Computed values

Q: What does r²SCAN+rVV10 give for the 180° DW on (010) in o-HfO2 (Pca21) (locally Pbca wall with reversed tetragonal distortion and in-register polar layers, strained -1.5% along a and 0% along b)?
A: The average Hf bond length at the saddle point of domain-wall motion is 2.162 Å.